First-principles data

CTi2 (P-3m1) by r2SCAN meta-GGA => mass per unit volume 4.491 g/cm^3, ⟨dNN⟩ 2.113 Å, a-axis lattice constant 3.059 Å, unit-cell parameter c 4.915 Å, mean distance d_avg of the 3 nearest atoms from the Ti site 2.113 Å